Computed values

ReTe2 [P63/mmc] / rev-vdW-DF2 / energy of formation 0.21 eV/atom
BaSrIn2P2 [P-3m1], using the BaSrAg2P2 cell parameters / r²SCAN / density of states within about 0.2 eV of the Fermi level 0.165 states/eV per atom